| crystal | space group | case | functional | remark | result |
|---|---|---|---|---|---|
| Hf-Rh-Zn compound HfRh₂Zn | Fm3̄m, #225 | using the HfAu₂Zn cell parameters | MS0 | - | near-Fermi-level density of states (DOS, window half-width ≈ 0.2 eV) 0.204 states/eV per atom; Fermi velocity averaged over the Fermi surface 4.327 10⁵ m/s |
| HgSn₄SeTe₄ | I4mm, #107 | - | optB88-vdW | - | near-Fermi-level density of states (DOS, window half-width ≈ 0.2 eV) 0.347 states/eV per atom |
| ordered BaZn₂Al₀.₅Ga₀.₅Ge | Amm2, #38 | using the Ba₂Zn₄AlGaSn₂ cell parameters | PET-MAD-S 1.6 (machine-learned potential) | without LO-TO splitting | top zone-centre optical mode 224 cm^-1 |
| Pt-Cd-Ag compound PtCdAg₂ | P4mm, #99 | - | PBEsol+SOC | doubtful: it includes the strain energy of another functional's geometry | formation energy from the elements -0.1 eV atom⁻¹ |
| LiInS2 | P3m1 | - | PBEsol | - | me* 0.56 m₀ |
| gold copper tin antimonide (Au₂Cu₂SnSb) | I4mm, #107 | - | PBEsol+D3(BJ) | doubtful: it includes the strain energy of another functional's geometry | formation energy from the elements -0.1 eV atom⁻¹ |
| 2H-vanadium ditelluride | - | - | LDA | - | net magnetic moment μ 0.2 Bohr magnetons per atom |
| GeSi₁₀C | P3m1, #156 | -3% isotropic strain within the (0001) plane | MACE-MPA-0 (machine-learned potential) | without LO-TO splitting | top zone-centre optical mode 650 cm^-1 |